Computed values

PET-MAD-S 1.6 (machine-learned potential) run on BaMg2Bi2 (I4/mmm), neutral Mg vacancy, 45-atom cell, from the pure elements finished: formation energy = 1.46 eV